r2SCAN run on chalcopyrite zinc germanium arsenide in I4̄2d, tetragonal finished: hole effective mass in the ab plane = 0.33 m₀, hole mass parallel to the c-axis = 0.27 m₀; vs lab value: hole mass 0.4 m_e (chalcopyrite)
r²SCAN+rVV10 run on C₄HCl₂NO₂ in P2₁/c, monoclinic finished: hole mass parallel to the c-axis = 2.2 m₀, mh* along b = 5.5 m₀
r2SCAN run on silver metavanadate in P2₁/m, monoclinic finished: mh* along b = 1.6 m₀, effective hole mass 13° away from the [101̄] direction = 3.3 m₀, effective hole mass 12° away from the [101] direction = 7.3 m₀
r²SCAN+rVV10 run on RaSeCl in Immm, orthorhombic finished: mh* along b = 0.85 m₀, mh* (∥ a) = 1.8 m₀
r2SCAN run on Li₂CuHgF₆ in P2₁/c, monoclinic finished: hole effective mass mh* at 3° from the (001) normal = 14 m₀
r²SCAN+rVV10 run on CsSrInBr6 in P312 finished: hole effective mass in the ab plane = 21 m₀, hole mass parallel to the c-axis = 16 m₀
r2SCAN run on CaV2O6 in C2/m finished: mh* (∥ a) = 1.3 m₀, mh* along b = 6.4 m₀, hole effective mass mh* normal to the (001) plane = 11 m₀
r2SCAN run on Zr₃(AsO₄)₄(O₂)₂ in P1̄, triclinic finished: hole effective mass at 9° from the b axis = 4.3 m₀, hole eff. mass (21° from bc-plane normal) = 15 m₀, effective hole mass 20° away from the [101̄] direction = 17 m₀
r²SCAN+rVV10 run on HfGeTe₃ in Pnma, orthorhombic finished: mh* along b = 0.47 m₀, hole mass parallel to the c-axis = 2.1 m₀, mh* (∥ a) = 2.1 m₀
r²SCAN+rVV10 run on SbPoCl in P3m1, trigonal finished: hole effective mass in the ab plane = 0.36 m₀, hole mass parallel to the c-axis = 0.24 m₀
r²SCAN+rVV10 run on C₁₃H₁₆FNO in P2₁, monoclinic finished: mh* along b = 21 m₀, effective mass of holes at 3° to the c-axis = 21 m₀, hole eff. mass (3° from bc-plane normal) = 38 m₀
r²SCAN+rVV10 run on Rb₂NbCl₅F in I4mm, tetragonal finished: hole effective mass in the ab plane = 38 m₀
r2SCAN run on Ba₃MgRuIrO₉ in P3̄m1, trigonal finished: hole effective mass in the ab plane = 5.5 m₀
r²SCAN+U run on antifluorite Li₅FeO₄ finished: mh* along b = 3.8 m₀, mh* (∥ a) = 6.0 m₀
r2SCAN run on MnPd₂O₆ in Pnnm, orthorhombic finished: mh* along b = 5.2 m₀, mh* (∥ a) = 7.6 m₀, hole mass parallel to the c-axis = 12 m₀
r²SCAN+U run on NaTlWF₆ in P3̄1c, trigonal finished: hole effective mass in the ab plane = 6.5 m₀, hole mass parallel to the c-axis = 3.5 m₀
r2SCAN run on Ca₅VN₅ in Pbcm, orthorhombic finished: hole mass parallel to the c-axis = 1.8 m₀, mh* along b = 2.5 m₀, mh* (∥ a) = 20 m₀
r2SCAN run on Sr3BiRhO6 in R-3c finished: hole effective mass in the ab plane = 3.8 m₀, hole mass parallel to the c-axis = 1.4 m₀
r2SCAN run on Li₃PtSc₃O₈ in R3̄m, rhombohedral finished: hole effective mass in the ab plane = 2.6 m₀, hole mass parallel to the c-axis = 12 m₀
r²SCAN+rVV10 run on silver(II) fluoride in Pbcn, orthorhombic finished: hole mass parallel to the c-axis = 4.5 m₀, mh* (∥ a) = 15 m₀, mh* along b = 42 m₀
r²SCAN+rVV10 run on Cs₇NbIn₃As₅ in P1̄, triclinic finished: effective hole mass 4° away from the [111̄] direction = 1.6 m₀, effective hole mass 21° away from the [11̄0] direction = 4.1 m₀, effective hole mass 17° away from the [011] direction = 12 m₀
r²SCAN+U+rVV10 run on cesium tetrachloroferrate(III) in Pnma, orthorhombic finished: mh* along b = 0.76 m₀, mh* (∥ a) = 12 m₀
r²SCAN+U run on Li₂MnFe(BO₃)₂ in Cc, monoclinic finished: effective hole mass 10° away from the [101̄] direction = 11 m₀, effective hole mass 26° away from the [101] direction = 46 m₀
r2SCAN run on K₂AgAl₃F₁₂ in R3̄m, rhombohedral finished: hole effective mass in the ab plane = 38 m₀